## Si0.5Ge0.5(100) surface with OH bound to the Si atom and H to the Ge atom of each dimer, on alternating sides of the row, Si atom (in SiH3; bonded to 3 H, and to Si of the surface) of reacted Si2H6 (split into SiH3 (on Si) and H4OSi (with OH from the slab, with no bond to the surface)), θ = 0.82 nm⁻²
PBEsol ΔSCF on r2SCAN+rVV10 geometries results
remark: not checked against measurements; one random arrangement of the alloy; other products may be lower
Si 2p3/2 binding energy minus that of Si bonded to 3 H and Si in gaseous Si2H6: -2.16 eV

## lithium and hafnium co-doped AlN, rocksalt phase, at 8.33% and 16.7% of the cation sites, respectively, no applied stress, one SQS realization with cell contents Al36Hf8Li4N48
r2SCAN+rVV10 results
remark: this method missed its lab check
energy above the wurtzite phase: 151.6 meV per formula unit

## Al3 Ir1 (P6_3/mmc, No. 194), Na3As-type, (0001)[-12-10] shear, other stress components relaxed
r2SCAN results
remark: past the first instability in r2SCAN
lowest phonon frequency on a small supercell's q-grid at shear strain γ = 21% (zone-center acoustic modes omitted, negative for an unstable mode): 1.47 THz
lowest phonon frequency on a small supercell's q-grid at shear strain γ = 24.5% (zone-center acoustic modes omitted, negative for an unstable mode): 1.12 THz
lowest phonon frequency on a small supercell's q-grid at shear strain γ = 28% (zone-center acoustic modes omitted, negative for an unstable mode): -0.61 THz

## rearranged NH2/NH-functionalized a-Si3N4 surface, one impact of a neutral 50 eV Ar atom, 55° from the surface normal, b = 1.34 Å from H (2.4 Å below top) and b = 1.36 Å from N (3.0 Å below top), T_slab = 0 K, at the peak-force instant of the projectile
RPBE on r2SCAN geometries results
remark: not checked against measurements; one trajectory, not a mean; a learned potential made the glass
potential energy U, with U = 0 for the slab at rest and the projectile infinitely far away: 22.86 eV

## zincblende gallium phosphide, P_i center, overall spin moment 1 μB when the defect charge is 0, 0 μB when it is -1
HISS results
ΔQ (0/-1): 7.22 amu^½ Å
peak atomic displacement for the 0/-1 charge-state pair: 0.49 Å

## polar orthorhombic (Pca21) ZrO2 with N on 3.12% of the anion sites and Cl on 3.12% of the anion sites, stress-free, Zr32O60N2Cl2 cell, uniform polarization reversal through the tetragonal structure
HSE06 on r2SCAN+rVV10 geometries results
remark: not checked against measurements
barrier height for polarization switching: 74.4 meV per formula unit

## H_i in amorphous SnO2, independent structural model 4 with 156 atoms
HSE06 (relaxed in HSE06) + transition-state theory with r2SCAN prefactors results
remark: a learned potential made the glass; the activation energy is too high, to judge by measurements on In-Ga-Zn oxides
log10 D (cm²/s) at 100 °C, q = +1: -18.1
log10 D (cm²/s) at 200 °C, q = +1: -14.7
log10 D (cm²/s) at 300 °C, q = +1: -12.4
log10 D (cm²/s) at 400 °C, q = +1: -10.8

## diamond cubic silicon, Pd_i center, neutral charge state
PBEsol (partly with r2SCAN force constants) + T-matrix results
remark: not checked against measurements; rough, as an atom is too loosely held to be harmonic
lowest resonant phonon-scattering frequency, sharp or broad, from the scattering phase shifts: 1.2 THz

## (Ba, Nb)-codoped t-ZrO2 (P42/nmc) with dopants on 6.25% and 12.5% of cation sites, respectively, no applied stress, one SQS realization with cell contents Zr26Nb4Ba2O64
HSE06 results
remark: not checked against measurements; the tetragonal cell is distorted, and is tetragonal only on average; the cell is held, and may deform if free
average ion-clamped dielectric constant ε∞: 4.57

## the reaction AlH(N(CH3)2)* → Al(N(CH3)2)* + H* on Al/Cu-terminated η2-CuAl(001) (axes b < c < a)
RPBE//rev-vdW-DF2 results
activation energy from the adsorbed reactant: 0.80 eV

## alpha-Al2O3 (R-3c), Hf on Al's site next to La on Al's site, charge +1, atom: Hf with 6 O at 2.01 to 2.07 Å, part of the defect
PBEsol ΔSCF on r2SCAN geometries results
remark: such values missed their lab check, which had only other elements; the frozen core may make Hf's shifts 10 to 20% too large
Hf 4f core-level binding energy shift relative to substitutional Hf on the Al site in charge state +1: -0.33 eV

## HfSiO4 (I41/amd), Ti on Hf's site next to a vacancy of Hf, charge -2
r2SCAN results
avg. Bader charge (2 O sites, 3.4 Å from defect center): -1.45 e
avg. Bader charge (2 O sites, 3.8 Å from defect center): -1.46 e
Q_O (Bader, single atom at r = 4.0 Å from the defect centre): -1.45 e
Q_Si (Bader, single atom at r = 4.0 Å from the defect centre): 3.19 e
Q_Hf (Bader, single atom at r = 4.3 Å from the defect centre): 2.72 e

## CH3OH(ads) → CH3O(ads) + H(ads) on MeCp-covered Ru(0001) (1.9 MeCp/nm²), lateral cell area: 1.59 nm²
optB88-vdW//rev-vdW-DF2 results
remark: the same calculation in rev-vdW-DF2 missed its lab check on clean surfaces' barriers; any barrier to entering the layer is left out
transition-state energy referenced to the vapor-phase reactant: -0.02 eV

## 2H-aluminum nitride, V_Al-Ga_Al, charge -2, spin 1/2, about Cs symmetry, nucleus: Al with 4 N at 1.80 to 1.93 Å, 3.8 Å from the atom with the most spin, mean of 2 alike
HSE06 results
²⁷Al quadrupolar coupling constant: -8.87 MHz
EFG asymmetry (Vxx − Vyy)/Vzz: 0.16
Voronoi atomic spin population ρ: -0.001 electrons

## GaN (gallium nitride) (P6_3mc, No. 186), PKA on the N sublattice, wurtzite lattice, 4 Ga nearest neighbours, simulation cell of 192 atoms at 0 K, initial velocity at roughly 3° to [000-1] and 3° to the direction towards a bonded neighbour, along a line passing 0.1 Å from the Ga atom 1.9 Å in front, a single 74 eV recoil event
r2SCAN molecular dynamics results
remark: the pseudopotentials are a few % off in the closest collision
potential energy relative to the perfect crystal at 2.47 fs: 17.70 eV
potential energy relative to the perfect crystal at 3.59 fs: 51.18 eV
potential energy relative to the perfect crystal at 5.45 fs: 33.09 eV
potential energy relative to the perfect crystal at 8.07 fs: 2.58 eV
potential energy relative to the perfect crystal at 11.61 fs: 7.02 eV
potential energy relative to the perfect crystal at 17.51 fs: 11.71 eV

## IrCl(CO)3 adsorbed on the (110) face of IrAl terminated by both aluminum and iridium and already bearing 15.6 iridium adatoms per square nanometer, lateral cell area: 1.02 nm²
r2SCAN+rVV10//rev-vdW-DF2 results
remark: the same calculation in rev-vdW-DF2 missed its lab check on clean surfaces; it may split as it lands
E_ads (negative if bound): -4.65 eV

## the reaction BH3* + I* → BH2* + HI* on Mo(110) precovered with 6.2 I per nm², 1.12 nm² cell
rev-vdW-DF2 results
remark: not checked against measurements
ΔE_rxn (species adsorbed separately): 1.76 eV

## monoclinic hafnia (P2_1/c, No. 14), V_O-Sr_Hf, charge -1, spin 1/2, on the O site with 3 Hf at a mean 2.08 Å, about C1 symmetry, nucleus: O with 4 Hf at 2.15 to 2.29 Å, 2.15 Å from the atom with the most spin
PBEsol on HSE06 geometries results
¹⁷O hyperfine coupling (Axx + Ayy + Azz)/3: -25.0 MHz
A_dip(¹⁷O) (A∥ = A_iso + 2A_dip): -2.24 MHz
¹⁷O NQCC: -0.97 MHz
Voronoi atomic spin population ρ: 0.019 electrons

## initially clean GaAs(110) with 8.9 adsorbed HCl molecules per nm², removal of one surface atom as GaCl3(g), A = 1.35 nm² per surface cell
r2SCAN+rVV10 results
remark: not checked against measurements; a rebuilt layer, which a real surface needn't reach; an upper bound
removal energy at the easiest site found, with any ligands taken from the surface: 0.99 eV

## surface reaction AlCl3* → AlCl2* + Cl* over NiAl(110) (Al/Ni termination) at an iPr-amd coverage of 1.2 per nm², 1.64 nm² cell, iPr-amd: N,N'-diisopropylacetamidinate
harmonic transition-state theory on RPBE//rev-vdW-DF2 results
remark: the barrier may be too high, as the path starts above the reactants' lowest state; may be too fast, as any rise to the separated fragments isn't counted
log10 of the reactive sticking coefficient at 300 °C, neglecting site blocking by the layer: -8.6

## rutile germania (P4_2/mnm, No. 136), Si_Ge-Al_Ge, charge 0, spin 1/2, about Cs symmetry, nucleus: O with 2 Ge at 1.85 to 1.87 Å and 1 Al at 1.91 Å, 2.7 Å from the atom with the most spin, mean of 2 alike
HSE06 results
¹⁷O A-tensor eigenvalue of smallest magnitude: 0.20 MHz
¹⁷O A-tensor eigenvalue of intermediate magnitude: 0.29 MHz
oxygen-17 hyperfine interaction tensor eigenvalue farthest from zero: -14.0 MHz
core contribution to the ¹⁷O Fermi contact term: 3.73 MHz

## amorphous indium gallium zinc oxide with an atomic ratio of In:Ga:Zn = 1:1:4, O atom (bonded to 1 In, 1 Ga and 2 Zn; 3.16 Å from the defect) at an O vacancy with one H 2.1 Å away (charge -1; as H on metal; the missing O was bonded to 1 Ga and 2 Zn; the metals nearest to the vacant site are Ga at 1.5 Å, Zn at 1.6 Å, Zn at 1.9 Å, Ga at 3.3 Å and Zn at 3.4 Å)
LAK on r2SCAN geometries results
remark: such values missed their lab check; a learned potential made the glass; it may ionize in a larger cell; metals trap two of the electrons, and in HSE06 such forms are almost never as stable as charge +1
nuclear quadrupole coupling constant C_Q of ¹⁷O: -2.23 MHz

## c-boron arsenide, Mo_i center, neutral point defects, number density 1·10²⁰ cm⁻³
PBEsol (partly with r2SCAN force constants) + T-matrix and Boltzmann transport results
remark: the same calculation in r2SCAN missed its lab check; from a small supercell, whose images affect the defect strongly; the force constants are rough
phonon thermal conductivity at 200 K: 125 W/mK
phonon thermal conductivity at 400 K: 74.4 W/mK
phonon thermal conductivity at 600 K: 58.2 W/mK

## monoclinic zirconium dioxide (P2_1/c, No. 14), Ta_Zr-Sr_Zr, charge -2, spin 1/2, about C1 symmetry, nucleus: O with 3 Zr at 2.07 to 2.36 Å and 1 Ta at 2.27 Å, 2.27 Å from the atom with the most spin
PBEsol on HSE06 geometries results
remark: the sign means little, as η is near 1
¹⁷O NQCC: -1.33 MHz

## amorphous indium gallium zinc oxide with an atomic ratio of In:Ga:Zn = 5:1:3, O atom (bonded to 3 In and 1 Ga at 1.88 to 2.42 Å), undefected host, quenched structure no. 5
r2SCAN with semicore states results
remark: such values missed their lab check; a learned potential made the glass
nuclear quadrupole coupling constant C_Q of ¹⁷O: 2.85 MHz

## gaseous HfCl3(OiPr), name: trichloro(isopropoxo)hafnium
binary-encounter-Bethe (BEB) theory on Hartree-Fock orbitals with an ωB97M-V threshold results
remark: not checked against measurements
total electron ionization cross section at 12 eV: 0.206 Å²
total electron ionization cross section at 15 eV: 1.89 Å²

## amorphous SiO2 of low density, reaction Si-O + H2 → Si-H + H-O of one molecule with one Si-O bond, at one 1.62 Å bond picked as typical, with the attacked Si bonded to 4 O, and the leaving O to 2 Si at an angle of 129° to the bond, at the transition state
r2SCAN+rVV10 results
remark: the glass is a bond-switching model
net Bader charge of the silicon atom under attack: 3.21 e
net atomic charge of the leaving O from Bader analysis: -1.56 e
partial charge (Bader) on the attacking H of the molecule: -0.60 e
q_Bader(transferred H): 0.59 e

## InGaZnO4 (IGZO) (P2/m, No. 10), V_Ga-W_In, Ga and Zn ordered in rows, charge -1, spin 1/2, on the In site with 6 O at a mean 2.19 Å, about C1 symmetry, nucleus: Ga with 5 O at 1.85 to 2.15 Å, 3.67 Å from the atom with the most spin
PBEsol on HSE06 geometries results
remark: sensitive to the k-mesh
⁶⁹Ga quadrupole coupling constant: 16.0 MHz
Voronoi atomic spin population ρ: 0.002 electrons

## monoclinic gallium(III) oxide, S_O-Mg_Ga, charge 0, spin 1/2, on the O site with 3 Ga at a mean 1.91 Å and the Ga site with 6 O at a mean 2.00 Å, about C1 symmetry, nucleus: Ga with 4 O at 1.82 to 1.88 Å, 2.89 Å from the atom with the most spin
HSE06 results
remark: this charge is never the stable one
⁶⁹Ga quadrupole coupling constant: 17.2 MHz
EFG asymmetry (Vxx − Vyy)/Vzz: 0.61
Voronoi atomic spin population ρ: -0.004 electrons
l = 0 projected spin population in the atom's PAW sphere: -0.002 electrons
Np↑ − Np↓ in the atom's PAW sphere: -0.004 electrons
atomic d spin population ρd (PAW sphere): -0.001 electrons

## wurtzite beryllium oxide (P6_3mc, No. 186), V_Be-B_Be, minimum-energy configuration at every charge state
HSE06 results
remark: its two charges lie on unlike sites or axes; not checked against measurements
charge-state transition level (0/+) referenced to the VBM: 1.20 eV
dε(+1/0)/dP, referenced to the VBM: 0 meV/GPa
pressure dependence of the (+1/0) level depth below EC, d(EC − ET)/dP: 50 meV/GPa

## bare Rh(111) slab, C atom (in C4CrO4; bonded to O and Cr, and to 2 Rh of the surface) of reacted Cr(CO)6 (split into C4CrO4 (on Rh) and 2 × CO (on Rh)), θ = 1.01 nm⁻²
r2SCAN ΔSCF on r2SCAN+rVV10 geometries results
remark: its lab check passed, but had no case like this; other products may be lower
BE(C 1s) relative to the Fermi edge with single-line experimental calibration: 285.14 eV

## gaseous Si(NH2)(NMe2)2, name: amidobis(dimethylamido)silicon
binary-encounter-Bethe (BEB) theory on G0W0 levels//ωB97X-D3(BJ) results
remark: not checked against measurements
peak position of the electron-impact ionization cross section: 71 eV